Simulation summary

LaAsO4 [P6222] / r2SCAN0 / calculated band gap: 7.57 eV